Simulation summary

According to HSE06, monoclinic In<sub>2</sub>Ca<sub>3</sub>Ge<sub>4</sub> [C2/m, no. 12] has a calculated energy band gap of 0.00 eV. At the PBEsol level, ZrHgS2 [R-3m] shows a calculated energy band gap of 0.00 eV. According to v2-sregTM, cubic GaIr<sub>2</sub>Fe [Fm-3m, no. 225] (pressurized to 6 GPa) has a N(E) within ~0.2 eV of E<sub>F</sub> of 0.683 states/eV per atom, a ⟨v<sub>F</sub>⟩ of 2.493 10⁵ m/s, a DOS spin polarization near E<sub>F</sub> of -76.87 % and a maximum site-projected spin moment of 3.152 μB. According to mBJ, tetragonal tricalcium silicate [I4/mcm, no. 140] (remark: doubtful) has an electron band mass of 2.70 m_0. At the HSE06 level, orthorhombic MnPt<sub>2</sub>Fe [Pmmm, no. 47] (remark: not the ground state; doubtful: it relaxed to a cell whose proportions differ from the given one's by over 8%) shows a total magnetic moment per atom of 2.13 μ_B/atom. According to PET-OMat-S (machine-learned potential), monoclinic VZr<sub>2</sub>HfN<sub>4</sub> [Cm, no. 8] ([100] axis strained uniaxially by -0.75%) has an E<sub>strain</sub> of 0.588 meV per atom and a uniaxial tensile stress (negative in compression) of -2.248 GPa. At the r²SCAN+rVV10 level, tetragonal In<sub>8</sub>CuPdNi<sub>2</sub> [P422, no. 89] shows a N(E) within ~0.4 eV of E<sub>F</sub> of 0.433 states/eV per atom. According to r²SCAN+rVV10, trigonal PtSn<sub>2</sub>HfS<sub>8</sub> [P3m1, no. 156] (under biaxial strain of +2.4% in the (0001) plane) has an a-axis lattice constant of 3.707 Å, a length of lattice vector c of 22.74 Å, a mass per unit volume of 5.323 g/cm3, a mean NN distance of 2.538 Å, a shortest Sn–neighbor distance in the first coordination shell of 2.583 Å and a longest Sn bond length in the first coordination shell of 2.585 Å. According to PBEsol, orthorhombic Au<sub>2</sub>Cu<sub>2</sub>Ni<sub>5</sub> [Immm, no. 71] (under biaxial strain of -2% in the (001) plane) has a longest Ni bond length in the first coordination shell of 2.754 Å and a relative change in the (001) interplanar spacing of 2.230 %. At the r2SCAN level, orthorhombic ordered Sn<sub>0.5</sub>Ge<sub>1.5</sub>C<sub>3</sub> [Imm2, no. 44] shows a calculated energy band gap of 0.00 eV. At the r2SCAN level, HfZrS3 [C2/m] shows a shortest Zr–neighbor distance in the first coordination shell of 2.555 Å and a longest Zr bond length in the first coordination shell of 2.620 Å. At the r2SCAN level, cubic Ga<sub>3</sub>AlAu<sub>4</sub>Zr<sub>4</sub> [P-43m, no. 215] ([001] axis strained uniaxially by +1%) shows a mean atomic volume of 20.6 Å³/atom.